Simulation summary

crystal; symmetry; case; method; remark; result
Ta3ZnN; Cmcm; (130) surface, ending in Zn over Ta; r2SCAN meta-GGA; -; outward relaxation of surface Zn atoms relative to the slab center 0.22 Å
CdIn4As4S; R3m, #160; Y at the Cd position; HSE06 hybrid DFT; -; "(1+/0) defect level above the top of the valence band 0.47 eV; (1+/0) defect level below the bottom of the conduction band 0.00 eV"
(1 0 0)-oriented Rb3NaTiO4 surface; P21/c, #14; terminated by Rb over O; r2SCAN meta-GGA; -; outward relaxation of surface Rb atoms relative to the slab center -0.19 Å
SrTaF7; P21/m; Er on Sr's site, in the growth that favours it most; r2SCAN with HSE06 band edges; further charges may be stable; "E_f(q = +1, EF = E_VBM) -5.27 eV; E_f(q = 0, EF = E_VBM) 0.75 eV"
GaSeS (S fraction 0.625); P63/mmc, #194; random solid solution; r2SCAN+rVV10; -; atomic volume 22.8 Å3/atom
Ta2W2O11; R-3m, #166; O vacancy defect, site 18h at 0.16 0.84 0.08; HSE06 hybrid DFT; further charges may be stable; "(2+/1+) defect level above the top of the valence band 3.12 eV; (2+/1+) defect level below the bottom of the conduction band 1.19 eV; (1+/0) defect level above the top of the valence band 3.25 eV; (1+/0) defect level below the bottom of the conduction band 1.05 eV"
KMo3Te3; P63/m; (21-30) surface, ending in Te over half a plane of Mo2Te4, K, 2 Mo, Te and 2 Mo; r2SCAN+rVV10; -; mean tensile surface stress (τ11 + τ22)/2 0.2 N/m
SrS3; Aea2; interstitial H; r2SCAN+rVV10 with HSE06 band edges; -; "zero-phonon transition energy for electron capture by the q = 0 defect 1.73 eV; Franck-Condon shift dFC for capture of an electron by a center of charge 0 0.52 eV; mean energy of the phonons coupled to electron capture by a center of charge 0 31 meV; lower bound on the HR factor for electron capture at charge 0 16.9; classical electron capture barrier for charge state 0 0.69 eV; Eem (radiative e⁻ capture, initial charge 0) 1.20 eV"
cristobalite-type BAsO4; -; As vacancy defect; r2SCAN with HSE06 band edges; further charges may be stable; "zero-phonon transition energy for electron capture by the q = 0 defect 3.43 eV; Franck-Condon shift dFC for capture of an electron by a center of charge 0 1.11 eV; Eem (radiative e⁻ capture, initial charge 0) 2.32 eV; emission FWHM at room temperature for electron capture in charge state 0 0.79 eV"
(2 0 -1)-oriented ordered AgGaSe1.5S0.5 surface; C2, #5; terminated by Se over Ga, from the bulk band edges; HSE06 hybrid DFT; -; electron affinity χ 4.57 eV
(0 0 1)-oriented Sr6Ge5N2 surface; Pmmn, #59; terminated by 2 Sr over Ge; r2SCAN meta-GGA; -; WF 1.78 eV
(1 1 -1)-oriented ordered AgGaTe1.5S0.5 surface; C2, #5; terminated by GaTe over Te and, on the other side, terminated by S over Ga; r2SCAN+rVV10; -; "averaged surface energy E_surf 0.43 J m⁻²; average isotropic surface stress (positive = tensile) 0.7 N/m"